In experiments on NiO (R-3m), the ordered moment is 1.8 μB (NaCl type, rhombohedrally distorted, for Ni), the Poisson's ratio is 0.278 (trigonal, single crystal, 296 K, Hill average from single-crystal constants, ultrasonic pulse), the longitudinal speed of sound is 6.58 km/s (trigonal, single crystal, 296 K, Hill average from single-crystal constants, ultrasonic pulse), the transverse speed of sound is 3.651 km/s (trigonal, single crystal, 296 K, Hill average from single-crystal constants, ultrasonic pulse) and the Debye temperature is 571.8 K (trigonal, single crystal, 300 K, from elastic constants, ultrasonic pulse). NiO (R-3m) was studied in PBE, where its stiffness matrix element C44 equals 93.76 GPa, its maximum site-projected spin moment equals 1.350 μB, its VRH Poisson's ratio equals 0.327, its v_L (polycrystal) equals 6.654 km s⁻¹, its aggregate shear-wave velocity V_S equals 3.373 km s⁻¹ and its elastic Debye temperature θ_D equals 537.1 K. TaWTiC3 (C2/m) was studied in r2SCAN (remark: doubtful: it includes the strain energy of another functional's geometry), where its heat of formation equals -0.58 eV atom⁻¹. Within PBEsol+U, Al2Au2EuK (Cm) is found to have a maximum site-projected spin moment of 6.751 μB. Sr2TiSnO6 (I4/m) (at 8 GPa) was studied in PBE, where its ΔV/V equals -4.629 %. Within GFN1-xTB (tight binding), MoWS2Se2 (Cm) (+1% biaxial strain in the (100) plane) is found to have a strain energy of 2.167 meV per atom and a mean in-plane stress σ_∥ (positive = tensile) of 1.878 GPa. Within PBEsol, ordered Zr0.5Ti0.5O2 (Cmmm) (remark: doubtful) is found to have an effective mass of electrons of 0.90 m_e. Experiment gives Pt (Fm-3m) a shear modulus of 60.8 GPa (fcc (A1)), a Young's modulus of 171 GPa (298 K, commercially pure), a C11 of 347 GPa (cubic, single crystal, 298 K) and a C12 of 250.7 GPa (cubic, single crystal). Within PBEsol, Pt (Fm-3m) is found to have a density of electronic states g(E) within roughly 0.2 eV on either side of the Fermi level of 1.787 states/eV per atom, a ⟨v_F⟩ of 4.305 10⁵ m/s, a modulus of rigidity (Hill average) of 67.88 GPa, an E_VRH of 188.9 GPa, a stiffness matrix element C11 of 360.0 GPa and a stiffness matrix element C12 of 254.8 GPa. Within MACE-MPA-0 (machine-learned potential), WMo3 (P4/mmm) (-0.75% biaxial strain in the (001) plane) is found to have a strain energy of 3.323 meV per atom and a mean in-plane stress σ_∥ (positive = tensile) of -4.551 GPa. Within HSE06@PBE, Zn5MgO6 (Cm) (-1.6% biaxial strain in the (001) plane) is found to have a computed E_g (direct) of 2.820 eV. SnSi3O8 (C2/m) (Cm order) was studied in r2SCAN, where its relative energy vs. P2/m ordering equals -8.484 meV per atom. Within PBE, Mn3FeSi4 (R3) (+2% uniaxial strain along [0001]) is found to have a density of electronic states g(E) within roughly 0.2 eV on either side of the Fermi level of 0.731 states/eV per atom, a spin polarization ratio near the Fermi energy of -52.63 %, a maximum site-projected spin moment of 0.895 μB, a strain energy of 4.646 meV per atom and a σ_uniaxial (tensile > 0) of 6.517 GPa. Within PBE+D3(BJ), Mo3NbS4Se4 (P3m1) is found to have a density of electronic states g(E) within roughly 0.4 eV on either side of the Fermi level of 0.207 states/eV per atom.